DFT results

HSE06 on r2SCAN geometries predicts that an O atom (bonded to 2 In, 1 Ga and 1 Zn; 2.46 Å from the defect) at an O vacancy holding two H (charge 0; as two H on metals; the missing O was bonded to 4 In; nearest metals In at 2.1 Å, In at 2.3 Å, In at 2.3 Å, In at 2.5 Å and Zn at 3.5 Å) in InGaZnO4 (amorphous, low density, 5.53 g/cm³) (remark: such values missed their lab check; a learned potential made the glass; the structure isn't a minimum in HSE06) has an oxygen-17 quadrupolar coupling C_Q of 2.44 MHz.
HSE06 on r2SCAN geometries gives an O atom (bonded to 2 In and 1 Ga; 2.43 Å from the defect) at an O vacancy holding one H (charge +1; as H on metal; the missing O was bonded to 2 In and 1 Ga; nearest metals Ga at 1.7 Å, In at 2.1 Å, In at 2.8 Å, Ga at 3.1 Å and Ga at 3.2 Å) in a-In-Ga-O (cation ratio In:Ga = 1:1) (remark: such values missed their lab check; a learned potential made the glass) an oxygen-17 quadrupolar coupling C_Q of 6.51 MHz.
LAK on r2SCAN geometries gives an O atom (bonded to 4 Zn; to 1 In and 3 Zn without the defect; 3.57 Å from the defect) at an O vacancy holding two H (charge +2; as one H on metal and a hydroxyl; the missing O was bonded to 1 In and 3 Zn; nearest metals Zn at 1.9 Å, Zn at 1.9 Å, In at 2.4 Å, Zn at 2.5 Å and Zn at 3.0 Å) in a-In-Zn-O (cation ratio In:Zn = 1:3) (remark: such values missed their lab check; a learned potential made the glass; the sign means little, as η is near 1) an oxygen-17 quadrupolar coupling C_Q of 1.53 MHz.
HSE06 on r2SCAN geometries predicts that an O atom (bonded to 1 In, 2 Ga and 1 Zn; 3.05 Å from the defect) at interstitial H (charge -1; as H on metal; nearest metals In at 1.9 Å, In at 2.0 Å, Zn at 2.8 Å, In at 2.9 Å and Ga at 3.2 Å) in amorphous indium gallium zinc oxide with an atomic ratio of In:Ga:Zn = 1:4:1 (remark: such values missed their lab check; a learned potential made the glass; usually not the lowest form at this charge) has an oxygen-17 quadrupolar coupling C_Q of 2.46 MHz.
LAK on r2SCAN geometries predicts that an O atom (bonded to 2 In, 1 Ga and 1 Zn; to 2 In and 1 Zn without the defect; 3.42 Å from the defect) at interstitial H (charge -1; as a hydroxyl; nearest metals Zn at 2.5 Å, Ga at 2.5 Å, Zn at 2.5 Å, In at 2.6 Å and In at 2.8 Å) in amorphous In-Ga-Zn oxide (In:Ga:Zn = 3:1:1) (remark: such values missed their lab check; a learned potential made the glass; it may ionize in a larger cell; metals trap two of the electrons, and in HSE06 such forms are almost never as stable as charge +1; includes a lasting rearrangement of the glass) has an oxygen-17 quadrupolar coupling C_Q of 2.85 MHz.
LAK on r2SCAN geometries gives an O atom (bonded to 3 In and 1 Zn; 3.07 Å from the defect) at an O vacancy holding one H (charge -1; as H on metal; the missing O was bonded to 3 In and 1 Ga; nearest metals In at 1.6 Å, In at 1.7 Å, In at 2.5 Å, In at 3.3 Å and In at 3.4 Å) in amorphous indium gallium zinc oxide with an atomic ratio of In:Ga:Zn = 4:1:1 (remark: such values missed their lab check; a learned potential made the glass; it may ionize in a larger cell; metals trap two of the electrons, and in HSE06 such forms are almost never as stable as charge +1) an oxygen-17 quadrupolar coupling C_Q of 3.29 MHz.
HSE06 on r2SCAN geometries predicts that an O atom (bonded to 1 In and 2 Ga; 2.79 Å from the defect) at an O vacancy holding one H (charge -1; as H on metal; the missing O was bonded to 1 In and 2 Ga; nearest metals Ga at 1.6 Å, Ga at 2.2 Å, In at 2.5 Å, Ga at 2.7 Å and Ga at 3.5 Å) in amorphous indium gallium zinc oxide with an atomic ratio of In:Ga:Zn = 2:3:1 (remark: such values missed their lab check; a learned potential made the glass; it may ionize in a larger cell; metals trap two of the electrons, and in HSE06 such forms are almost never as stable as charge +1) has an oxygen-17 quadrupolar coupling C_Q of 3.70 MHz.
HSE06 on r2SCAN geometries gives an O atom (bonded to 2 In and 2 Zn at 2.00 to 2.36 Å) in amorphous In-Zn oxide (In:Zn = 1:1) (defect-free, quenched sample 1) (remark: such values missed their lab check; a learned potential made the glass) an oxygen-17 quadrupolar coupling C_Q of -3.22 MHz.
HSE06 on r2SCAN geometries predicts that an O atom (bonded to 2 Ga and 1 Zn; 2.86 Å from the defect) at interstitial H (charge +1; as a hydroxyl; nearest metals Ga at 2.5 Å, In at 2.6 Å, Zn at 2.7 Å, Ga at 2.9 Å and Ga at 3.3 Å) in amorphous indium gallium zinc oxide with an atomic ratio of In:Ga:Zn = 1:3:2 (remark: such values missed their lab check; a learned potential made the glass) has an oxygen-17 quadrupolar coupling C_Q of 6.15 MHz.
r2SCAN gives an O atom (bonded to 3 In and 1 Zn; 3.91 Å from the defect) at interstitial H (charge -1; as a hydroxyl; nearest metals Zn at 2.3 Å, Zn at 2.3 Å, In at 2.5 Å, Zn at 2.6 Å and Zn at 2.6 Å) in a-In-Zn-O (cation ratio In:Zn = 1:5) (remark: such values missed their lab check; a learned potential made the glass; it may ionize in a larger cell; metals trap two of the electrons, and in HSE06 such forms are almost never as stable as charge +1; includes a lasting rearrangement of the glass) an oxygen-17 quadrupolar coupling C_Q of 3.42 MHz and a quadrupolar asymmetry parameter η_Q of 0.60.
LAK on r2SCAN geometries predicts that an O atom (bonded to 4 In at 2.11 to 2.34 Å) in In2O3 in the amorphous phase (quenched, defect-free, sample ID 3) (remark: such values missed their lab check; a learned potential made the glass) has an oxygen-17 quadrupolar coupling C_Q of -1.72 MHz.
HSE06 on r2SCAN geometries predicts that an O atom (bonded to 3 In and 1 Ga at 1.89 to 2.33 Å) in amorphous In-Ga-Zn oxide (In:Ga:Zn = 10:1:1) (defect-free, quenched sample 3) (remark: such values missed their lab check; a learned potential made the glass) has an oxygen-17 quadrupolar coupling C_Q of 3.94 MHz.
r2SCAN predicts that an O atom (bonded to 3 Ga; to 2 Ga without the defect; 2.27 Å from the defect) at interstitial H (charge -1; as H on metal; nearest metals Ga at 1.5 Å, Ga at 1.9 Å, Ga at 2.9 Å, Ga at 3.2 Å and Ga at 3.3 Å) in Ga2O3 in the amorphous phase (remark: such values missed their lab check; a learned potential made the glass; usually not the lowest form at this charge) has an oxygen-17 quadrupolar coupling C_Q of 5.71 MHz and a quadrupolar asymmetry parameter η_Q of 0.82.
LAK on r2SCAN geometries gives an O atom (bonded to 2 In and 1 Ga at 1.87 to 2.22 Å) in amorphous indium gallium zinc oxide with an atomic ratio of In:Ga:Zn = 4:2:3 (quenched, defect-free, sample ID 1) (remark: such values missed their lab check; a learned potential made the glass) an oxygen-17 quadrupolar coupling C_Q of 2.05 MHz.
r2SCAN gives an O atom (bonded to 3 In and 1 Zn; 3.50 Å from the defect) at interstitial H (charge -1; as H on metal; nearest metals Zn at 1.6 Å, Ga at 1.8 Å, In at 3.0 Å, In at 3.2 Å and Zn at 3.3 Å) in amorphous indium gallium zinc oxide with an atomic ratio of In:Ga:Zn = 2:1:1 (remark: such values missed their lab check; a learned potential made the glass; usually not the lowest form at this charge; the sign means little, as η is near 1) an oxygen-17 quadrupolar coupling C_Q of 1.82 MHz and a quadrupolar asymmetry parameter η_Q of 0.97.
LAK on r2SCAN geometries predicts that an O atom (bonded to 3 In; 3.17 Å from the defect) at an O vacancy (charge 0; the missing O was bonded to 2 In and 2 Zn; nearest metals Zn at 1.8 Å, In at 1.9 Å, Zn at 2.2 Å, In at 2.5 Å and In at 2.9 Å) in amorphous indium gallium zinc oxide with an atomic ratio of In:Ga:Zn = 2:1:2 (remark: such values missed their lab check; a learned potential made the glass; it may ionize in a larger cell) has an oxygen-17 quadrupolar coupling C_Q of 4.37 MHz.